First-principles data

Compound & Symmetry & Method & Result \\
\hline
MgVO3 & Cmcm & Boltzmann equation in r2SCAN+U & proportion of κ_lat due to intermode phonon tunnelling at room temperature (Boltzmann transport, r²SCAN+U) 2.65 %; mean relative phonon linewidth at room temperature (BTE, r2SCAN+U) 1.66 % \\
Cu3Ge5K2O14 & P-1 & Boltzmann equation in r2SCAN+U & proportion of κ_lat due to intermode phonon tunnelling at room temperature (Boltzmann transport, r²SCAN+U) 21.00 %; mean relative phonon linewidth at room temperature (BTE, r2SCAN+U) 3.30 % \\
CuGeO3 & P21/c & Boltzmann equation in r2SCAN+U & proportion of κ_lat due to intermode phonon tunnelling at room temperature (Boltzmann transport, r²SCAN+U) 4.00 %; mean relative phonon linewidth at room temperature (BTE, r2SCAN+U) 1.20 % \\
AuCrO4 & P-1 & Boltzmann equation in r2SCAN+U & proportion of κ_lat due to intermode phonon tunnelling at room temperature (Boltzmann transport, r²SCAN+U) 1.79 %; mean relative phonon linewidth at room temperature (BTE, r2SCAN+U) 1.50 % \\
CuMg2O8V2 & P21/c & Boltzmann equation in r2SCAN+U & proportion of κ_lat due to intermode phonon tunnelling at room temperature (Boltzmann transport, r²SCAN+U) 8.11 %; r2SCAN+U average phonon linewidth-to-frequency ratio at room temperature 1.7 % \\
MnO6Ti2Zn & R3 & Boltzmann equation in r2SCAN+U & proportion of κ_lat due to intermode phonon tunnelling at room temperature (Boltzmann transport, r²SCAN+U) 9.11 %; r2SCAN+U average phonon linewidth-to-frequency ratio at room temperature 3.0 % \\
Cu5MgO8 & I-4m2 & Boltzmann equation in r2SCAN+U & proportion of κ_lat due to intermode phonon tunnelling at room temperature (Boltzmann transport, r²SCAN+U) 2.61 %; r2SCAN+U average phonon linewidth-to-frequency ratio at room temperature 1.2 % \\
FeMgO10Ti4 & Amm2 & Boltzmann equation in r2SCAN+U & proportion of κ_lat due to intermode phonon tunnelling at room temperature (Boltzmann transport, r²SCAN+U) 9.79 %; mean relative phonon linewidth at room temperature (BTE, r2SCAN+U) 2.99 % \\
MoO6Si2 & C2/c & Boltzmann equation in r2SCAN+U & proportion of κ_lat due to intermode phonon tunnelling at room temperature (Boltzmann transport, r²SCAN+U) 10.00 %; mean relative phonon linewidth at room temperature (BTE, r2SCAN+U) 2.10 % \\
GeMn2O4 & Fd-3m & Boltzmann equation in r2SCAN+U & proportion of κ_lat due to intermode phonon tunnelling at room temperature (Boltzmann transport, r²SCAN+U) 4.42 %; r2SCAN+U average phonon linewidth-to-frequency ratio at room temperature 2.2 % \\
Sr2NiMoO6 & I4/m & Boltzmann equation in r2SCAN+U & proportion of κ_lat due to intermode phonon tunnelling at room temperature (Boltzmann transport, r²SCAN+U) 15.99 %; mean relative phonon linewidth at room temperature (BTE, r2SCAN+U) 3.58 % \\
LiNiVO4 & Imma & Boltzmann equation in r2SCAN+U & proportion of κ_lat due to intermode phonon tunnelling at room temperature (Boltzmann transport, r²SCAN+U) 5.00 %; mean relative phonon linewidth at room temperature (BTE, r2SCAN+U) 2.50 % \\
wolframite NiO4W & - & Boltzmann equation in r2SCAN+U & proportion of κ_lat due to intermode phonon tunnelling at room temperature (Boltzmann transport, r²SCAN+U) 3.00 %; mean relative phonon linewidth at room temperature (BTE, r2SCAN+U) 1.60 % \\
rock-salt NiO & - & Boltzmann equation in r2SCAN+U & proportion of κ_lat due to intermode phonon tunnelling at room temperature (Boltzmann transport, r²SCAN+U) 0.35 %; r2SCAN+U average phonon linewidth-to-frequency ratio at room temperature 1.3 % \\
Cl2Fe2MgMo2O8 & C2/m & Boltzmann equation in r2SCAN+U & proportion of κ_lat due to intermode phonon tunnelling at room temperature (Boltzmann transport, r²SCAN+U) 20.00 %; mean relative phonon linewidth at room temperature (BTE, r2SCAN+U) 4.70 % \\
Sr2Mn2O5 & Pbam & Boltzmann equation in r2SCAN+U & proportion of κ_lat due to intermode phonon tunnelling at room temperature (Boltzmann transport, r²SCAN+U) 8.57 %; mean relative phonon linewidth at room temperature (BTE, r2SCAN+U) 2.13 % \\